Computed values

vdW-DF-cx run on SrCr2C2 [I4/mmm], -0.5% biaxial strain in the (001) plane finished: theoretical band gap = 0.00 eV
rSCAN run on orthorhombic ZrRhNiCu [Pmmm], under uniaxial strain of +3% in the [001] direction finished: theoretical band gap = 0.00 eV
DD-r²SCANH run on tetragonal ZnBeSe2 [I-42d], +4.5% shear, axes [110] and [001] finished: theoretical band gap = 3.92 eV
hybrid DFT (HSE06) run on rhombohedral AgSn2 [R-3m] finished: theoretical band gap = 0.00 eV
PBEsol+DMFT run on rhombohedral Ti2AlC [R-3m], -1.5% (11-20) biaxial strain finished: theoretical band gap = 0.00 eV [experimental value: unstrained Ti2AlC (MAX phase, P63/mmc): band gap 0 eV (a metal, no gap)]
hybrid DFT (HSE06) run on trigonal SnGe2 [P-3m1], -0.5% (0001) biaxial strain finished: theoretical band gap = 0.00 eV
hybrid DFT (HSE06) run on tetragonal CsIn4Br5 [I4/m], keeping the CsIn4I5 lattice finished: theoretical band gap = 3.05 eV
hybrid DFT (HSE06) run on A15 Ta3Au [Pm-3n], +1% biaxial strain in the (001) plane, other dimensions held finished: theoretical band gap = 0.00 eV [experimental value: unstrained Ta3Au (A15, Pm-3n): band gap 0 eV (a metal, no gap)]
DFT-PBEsol run on tetragonal Y2La4Pd3Pt3 [I4/mmm] finished: theoretical band gap = 0.00 eV
DFT-PBEsol run on rhombohedral LaRhH6 [R-3m] finished: theoretical band gap = 1.73 eV
GW (G0W0@HSE06) run on HgAl2Te4 [P-42m] finished: theoretical band gap = 1.81 eV
GW (G0W0@r²SCAN) run on tetragonal ordered Mg0.4Hg0.6Te [I-4m2] finished: theoretical band gap = 1.13 eV
HSE12 run on hexagonal SrAu5 [P6/mmm] finished: theoretical band gap = 0.00 eV
DFT-PBEsol run on monoclinic SrOF [C2/m], keeping the CaOF lattice finished: theoretical band gap = 3.86 eV
PBEsol+DMFT run on CaRh2AlSi [I4mm], at 5 GPa finished: theoretical band gap = 0.00 eV
hybrid DFT (HSE06) run on rhombohedral Mg2Co3Ga [R-3m], +2% (0001) biaxial strain finished: theoretical band gap = 0.00 eV
hybrid DFT (HSE06) run on rhombohedral ordered In0.2Al0.8P0.6As0.4 [R3m], under an applied pressure of 4.5 GPa finished: theoretical band gap = 1.71 eV
DFT-PBEsol run on monoclinic ZrTeSe4 [C2/m] finished: theoretical band gap = 0.54 eV
DD-RSH-CAM run on orthorhombic Ca3VN3 [Cmcm] finished: theoretical band gap = 2.44 eV
HISS run on monoclinic HgPb3S2Te2 [Cm] finished: theoretical band gap = 0.70 eV
HSE12+SOC run on alpha-PbO2 [Pbcn], -0.5% uniaxial strain along [100] finished: theoretical band gap = 0.84 eV [experimental value: unstrained PbO2 (β, P42/mnm): optical gap 1.7 eV]
hybrid DFT (HSE06) run on orthorhombic AgTlTe [Pnma] finished: theoretical band gap = 1.12 eV
r²SCANh run on Ba2Er2O5 [C2/m] finished: theoretical band gap = 4.17 eV
r²SCAN+D3(BJ)-ATM run on tetragonal AgInI4 [I-4], under an applied pressure of 3 GPa finished: theoretical band gap = 1.93 eV